DFT results

Within r²SCAN + spin-orbit coupling, Mn2Ni9As [P4/mmm] is found to have a Mn orbital moment for magnetization along the c axis of 0.013 Bohr magnetons and a m_orb(Mn) for M ∥ a of 0.014 Bohr magnetons. Mo2CrGa [Ama2] was studied in r²SCAN + spin-orbit coupling, where its Cr orbital moment for magnetization along the c axis equals -0.007 Bohr magnetons and its Cr orbital magnetic moment (spin quantization axis along b) equals -0.004 Bohr magnetons. Within r²SCAN + spin-orbit coupling, K2CrO3 [C2/c] is found to have a Cr orbital moment for magnetization along [0.64 0 1] of -0.027 Bohr magnetons. Y2CoAu [Amm2] was studied in r²SCAN + spin-orbit coupling, where its m_orb(Au) for M ∥ a equals -0.012 Bohr magnetons and its Au orbital moment for magnetization along the c axis equals -0.016 Bohr magnetons. Within r²SCAN + spin-orbit coupling, TiCoPd2 [P4/mmm] is found to have a Ti orbital moment for magnetization along the c axis of -0.017 Bohr magnetons and a m_orb(Pd) for M ∥ a of 0.008 Bohr magnetons. Ti2V2Co [I4/mmm] was studied in r²SCAN + spin-orbit coupling, where its m_orb(Co) for M ∥ a equals 0.040 Bohr magnetons. CoPt8Cu2 [C2/m] was studied in r²SCAN + spin-orbit coupling, where its Co orbital magnetic moment (spin quantization axis along b) equals 0.025 Bohr magnetons, its Co orbital moment for magnetization along [0.19 0 1] equals 0.034 Bohr magnetons and its Cu orbital moment for magnetization along [0.19 0 1] equals -0.002 Bohr magnetons. Within r²SCAN + spin-orbit coupling, ScCo4Sn4Ge2 [I-42m] is found to have a Sc orbital moment for magnetization along the c axis of 0.004 Bohr magnetons. 1T-CrTe2 [P-3m1] was studied in r²SCAN + spin-orbit coupling, where its Cr orbital moment for magnetization along the c axis equals 0.011 Bohr magnetons, its Te orbital moment for magnetization along the c axis equals 0.011 Bohr magnetons, its m_orb(Cr) for M ∥ a equals 0.013 Bohr magnetons and its m_orb(Te) for M ∥ a equals 0.012 Bohr magnetons. Fe4Pd5Pt4 [I4/m] was studied in r²SCAN + spin-orbit coupling, where its Fe orbital moment for magnetization along the c axis equals 0.067 Bohr magnetons, its Pt orbital moment for magnetization along the c axis equals 0.103 Bohr magnetons, its m_orb(Fe) for M ∥ a equals 0.072 Bohr magnetons and its m_orb(Pt) for M ∥ a equals 0.107 Bohr magnetons. Within r²SCAN + spin-orbit coupling, Sc2Co3Ga4 [Fmmm] is found to have a m_orb(Sc) for M ∥ a of -0.010 Bohr magnetons, a m_orb(Ga) for M ∥ a of -0.001 Bohr magnetons, a Sc orbital magnetic moment (spin quantization axis along b) of -0.010 Bohr magnetons and a Ga orbital magnetic moment (spin quantization axis along b) of -0.002 Bohr magnetons. NiIr5 [Cmmm] was studied in r²SCAN + spin-orbit coupling, where its Ni orbital magnetic moment (spin quantization axis along b) equals 0.013 Bohr magnetons and its m_orb(Ni) for M ∥ a equals 0.006 Bohr magnetons. Fe12SiB5 [Immm] was studied in r²SCAN + spin-orbit coupling, where its Si orbital moment for magnetization along the c axis equals -0.001 Bohr magnetons and its Si orbital magnetic moment (spin quantization axis along b) equals -0.002 Bohr magnetons. LuFePoO6 [P-31c] was studied in r²SCAN + spin-orbit coupling, where its Fe orbital moment for magnetization along [1 0 0.13] equals 0.014 Bohr magnetons and its Fe orbital moment for magnetization along [−0.43 0 1] equals 0.014 Bohr magnetons. Ca2Ag2IrO6 [C2/m] was studied in r²SCAN + spin-orbit coupling, where its Ir orbital moment for magnetization along [0.69 0 1] equals -0.025 Bohr magnetons and its Ir orbital moment for magnetization along [1 0 −0.53] equals -0.007 Bohr magnetons. Within r²SCAN + spin-orbit coupling, Rb3K3CrI8 [C2/m] is found to have a Cr orbital moment for magnetization along [−0.03 0 1] of 0.018 Bohr magnetons. Na3FeIn2O6 [C2/m] was studied in r²SCAN + spin-orbit coupling, where its Fe orbital moment for magnetization along [1 0.90 −0.18] equals 0.016 Bohr magnetons and its m_orb(Fe) for M ∥ [1 −1 −3] equals 0.016 Bohr magnetons. WCo8 [I4/mmm] was studied in r²SCAN + spin-orbit coupling, where its W orbital moment for magnetization along the c axis equals 0.043 Bohr magnetons and its m_orb(W) for M ∥ a equals 0.075 Bohr magnetons. Nb2Mn3Ir [P63/mmc] was studied in r²SCAN + spin-orbit coupling, where its Nb orbital moment for magnetization along [1 0.78 0] equals -0.003 Bohr magnetons, its Mn orbital moment for magnetization along [1 0.78 0] equals 0.025 Bohr magnetons, its Ir orbital moment for magnetization along [1 0.78 0] equals 0.028 Bohr magnetons, its Nb orbital moment for magnetization along [−0.47 1 0] equals -0.007 Bohr magnetons, its Mn orbital moment for magnetization along [−0.47 1 0] equals 0.036 Bohr magnetons and its Ir orbital moment for magnetization along [−0.47 1 0] equals 0.010 Bohr magnetons. Within r²SCAN + spin-orbit coupling, MnCu6Au5 [Immm] is found to have a Mn orbital magnetic moment (spin quantization axis along b) of -0.005 Bohr magnetons and a m_orb(Mn) for M ∥ a of 0.011 Bohr magnetons. Within r²SCAN + spin-orbit coupling, La2ZrFe9 [R-3m] is found to have a Zr orbital moment for magnetization along the c axis of -0.031 Bohr magnetons, a m_orb(La) for M ∥ a of -0.013 Bohr magnetons and a m_orb(Zr) for M ∥ a of -0.026 Bohr magnetons. Within r²SCAN + spin-orbit coupling, Co4NiGa5 [P4/mmm] is found to have a Ni orbital magnetic moment (spin quantization axis along b) of 0.006 Bohr magnetons. Within r²SCAN + spin-orbit coupling, ScFe2B6 [Immm] is found to have a Fe orbital moment for magnetization along [0 1 −0.46] of 0.019 Bohr magnetons and a m_orb(Fe) for M ∥ a of 0.016 Bohr magnetons. Within r²SCAN + spin-orbit coupling, Sc5TiZn4 [P4/mmm] is found to have a Ti orbital moment for magnetization along the c axis of -0.013 Bohr magnetons and a m_orb(Ti) for M ∥ a of -0.017 Bohr magnetons. Within r²SCAN + spin-orbit coupling, LiFeBr4 [I-4] is found to have a Fe orbital moment for magnetization along [0 1 0.94] of 0.065 Bohr magnetons, a Br orbital moment for magnetization along [0 1 0.94] of 0.014 Bohr magnetons, a Fe orbital moment for magnetization along [1 −0.01 0] of 0.065 Bohr magnetons and a Br orbital moment for magnetization along [1 −0.01 0] of 0.014 Bohr magnetons. YFePd6 [P4/mmm] was studied in r²SCAN + spin-orbit coupling, where its Y orbital moment for magnetization along the c axis equals 0.003 Bohr magnetons, its Fe orbital moment for magnetization along the c axis equals 0.062 Bohr magnetons and its m_orb(Y) for M ∥ a equals 0.000 Bohr magnetons. Within r²SCAN + spin-orbit coupling, NbFeRuZn [I-4m2] is found to have a Fe orbital moment for magnetization along the c axis of 0.061 Bohr magnetons, a Ru orbital moment for magnetization along the c axis of 0.004 Bohr magnetons and a m_orb(Fe) for M ∥ a of 0.076 Bohr magnetons. Mg4MnNb3N8 [R-3m] was studied in r²SCAN + spin-orbit coupling, where its Mn orbital moment for magnetization along the c axis equals -0.003 Bohr magnetons and its m_orb(Mn) for M ∥ a equals -0.008 Bohr magnetons. Within r²SCAN + spin-orbit coupling, HfFeGe [I4/mmm] is found to have a Fe orbital moment for magnetization along the c axis of 0.064 Bohr magnetons and a m_orb(Hf) for M ∥ a of -0.021 Bohr magnetons. Within r²SCAN + spin-orbit coupling, CoCr(BO3)2 [R-3] is found to have a Cr orbital moment for magnetization along [1 0.12 −0.03] of -0.023 Bohr magnetons and a Cr orbital moment for magnetization along [0.39 1 −0.04] of -0.023 Bohr magnetons. Within r²SCAN + spin-orbit coupling, Zr2Fe3Ni [P63/mmc] is found to have a Zr orbital moment for magnetization along the c axis of -0.009 Bohr magnetons, a Fe orbital moment for magnetization along the c axis of 0.050 Bohr magnetons, a m_orb(Zr) for M ∥ a of -0.008 Bohr magnetons and a m_orb(Fe) for M ∥ a of 0.047 Bohr magnetons. SrCrRhP2 [I-4m2] was studied in r²SCAN + spin-orbit coupling, where its Cr orbital moment for magnetization along the c axis equals 0.003 Bohr magnetons, its Rh orbital moment for magnetization along the c axis equals 0.021 Bohr magnetons, its m_orb(Cr) for M ∥ a equals 0.009 Bohr magnetons and its m_orb(Rh) for M ∥ a equals 0.002 Bohr magnetons.